DFT results

* BaBeSb₂ (space group P4/nmm, No. 129): r²SCAN+rVV10 density 5.78 g/cm^3, E_coh per atom 3.55 eV atom⁻¹, N(EF) 0.086 per eV per atom
* layered antiperovskite Na₄OI₂: rev-vdW-DF2 density 3.49 g/cm^3, E_hull (compound itself excluded from the hull) -5 meV atom⁻¹
* NaGa2 (space group Imma): DFT-r2SCAN density 4.43 g/cm^3, E_hull (compound itself excluded from the hull) 23 meV atom⁻¹, E_coh per atom 2.45 eV atom⁻¹, N(EF) 0.40 per eV per atom
* YAu₂Si₂ (space group I4/mmm, No. 139): DFT-r2SCAN density 9.75 g/cm^3, E_hull (compound itself excluded from the hull) 8 meV atom⁻¹, E_coh per atom 4.64 eV atom⁻¹, N(EF) 0.23 per eV per atom
* Ho2AlGe2 (space group P4/mbm): DFT-r2SCAN density 8.11 g/cm^3, E_hull (compound itself excluded from the hull) 19 meV atom⁻¹, N(EF) 0.33 per eV per atom
* Sc₂Ti₂ON₃ (space group R3̄m, No. 166): DFT-r2SCAN density 4.91 g/cm^3, E_hull (compound itself excluded from the hull) 44 meV atom⁻¹, E_coh per atom 6.68 eV atom⁻¹, N(EF) 0.34 per eV per atom
* NiAlF₆ (space group R3̄, No. 148): r²SCAN+U density 3.80 g/cm^3, E_hull (compound itself excluded from the hull) 41 meV atom⁻¹
* ScPtZn (space group I4mm, No. 107): DFT-r2SCAN density 10.18 g/cm^3, E_coh per atom 4.64 eV atom⁻¹, N(EF) 0.341 per eV per atom
* Ag₅PS₄Cl₂ (space group Amm2, No. 38): DFT-r2SCAN density 4.94 g/cm^3, E_hull (compound itself excluded from the hull) -10 meV atom⁻¹, E_coh per atom 3.08 eV atom⁻¹
* KF₃ (space group Pnnm, No. 58): r²SCAN+rVV10 density 2.46 g/cm^3, E_coh per atom 2.49 eV atom⁻¹
* Na₂LiAgTe₂ (space group Ibam, No. 72): r²SCAN+rVV10 density 4.00 g/cm^3, E_hull (compound itself excluded from the hull) 88 meV atom⁻¹, E_coh per atom 2.82 eV atom⁻¹
* AgTaS₃ (space group Cmcm, No. 63): DFT-r2SCAN density 6.86 g/cm^3, E_hull (compound itself excluded from the hull) 0 meV atom⁻¹, E_coh per atom 4.74 eV atom⁻¹, N(EF) 0.01 per eV per atom; vs experiment: AgTaS3 (phase not stated): density 6.82 g/cm³ (orthorhombic, layered)